{"formula": "Rb2Co3S4", "sg": "Ibam", "case": "(101) surface, ending in S over S", "xc": "r²SCAN", "site-projected magnetic moment of the outermost Co atoms [μB]": 2.01}